DFT results

compound & case & functional & remark & effective resistivity at 8 nm trench width [μΩ cm] & effective resistivity at 10 nm trench width [μΩ cm] & effective resistivity at 15 nm trench width [μΩ cm] & effective resistivity at 20 nm trench width [μΩ cm] & effective resistivity at 50 nm trench width [μΩ cm] \\
\hline
polycrystalline CsCl-type IrAl interconnect line with no liner & aspect ratio 2, 295 K, diffuse walls, grain length = line width & r2SCAN + a Boltzmann-Landauer line model & not checked against measurements; some of the line model's inputs missed their lab checks; the functionals differ widely on the bulk resistivity; the grain boundaries' resistance may not be converged & 133 & 107 & 73.4 & 56.3 & 24.9 \\